1. SrNdCrO$_4$ (I4mm): r2SCAN+U lowest optical vibration at Γ in either order 101 cm⁻¹, spin-phonon shift at Γ 34 cm⁻¹
2. Li5BaCd (P4/mmm): r2SCAN+rVV10 volume 25.7 Å³/atom
3. nitratine (sodium nitrate) (R$\bar{3}$c): r2SCAN+rVV10 net moment 0.00 μB/atom
4. Li₃FeMoO₅ (P1̄): r2SCAN+U energy of formation -2.06 eV/atom